When Y<sub>4</sub>InAlO [Cmcm] is calculated with r²SCAN, the average Bader charge of Y is 1.52 e, the average Bader charge of In is -2.30 e, the average Bader charge of Al is -2.24 e and the average Bader charge of O is -1.55 e.
We ran r²SCAN on Ba<sub>2</sub>Pd<sub>3</sub>Zn [Pmm2] and found that its average Bader charge of Ba is 1.27 e, its average Bader charge of Pd is -0.83 e and its average Bader charge of Zn is -0.06 e.
We ran r²SCAN+rVV10 on AgMg<sub>2</sub>SnSe<sub>4</sub> [I-42m] and found that its average Bader charge of Ag is 0.31 e, its average Bader charge of Mg is 1.65 e, its average Bader charge of Sn is 1.06 e and its average Bader charge of Se is -1.17 e.
When Sr<sub>2</sub>(Se<sub>2</sub>O<sub>5</sub>)(SeO<sub>3</sub>) [P-1] is calculated with r²SCAN, the average Bader charge of Sr is 1.69 e, the average Bader charge of Se is 2.04 e and the average Bader charge of O is -1.19 e.
We ran r²SCAN on Sc<sub>2</sub>Co<sub>2</sub>Ge [Immm] and found that its average Bader charge of Sc is 1.51 e, its average Bader charge of Co is -1.03 e and its average Bader charge of Ge is -0.96 e.
We ran r²SCAN on Ra<sub>2</sub>CdGe<sub>2</sub>O<sub>7</sub> [P-42<sub>1</sub>m] and found that its average Bader charge of Ra is 1.69 e, its average Bader charge of Cd is 1.28 e, its average Bader charge of Ge is 2.40 e and its average Bader charge of O is -1.35 e.
We ran r²SCAN on Bi<sub>3</sub>Pt<sub>3</sub>O<sub>11</sub> [Pn-3] and found that its average Bader charge of Bi is 2.03 e, its average Bader charge of Pt is 1.68 e and its average Bader charge of O is -1.01 e.
When corundum-type Mg<sub>4</sub>Nb<sub>2</sub>O<sub>9</sub> is calculated with r²SCAN, the average Bader charge of Mg is 1.76 e, the average Bader charge of Nb is 2.85 e and the average Bader charge of O is -1.42 e.